First-principles data

crystal & space group & case & theory & ionization potential (IP) [eV] \\
\hline
orthorhombic Ag$_3$PS$_4$ & Pmn2$_1$ & (100) face, 11.3 Å film & PBE+D3(BJ) & 5.6 \\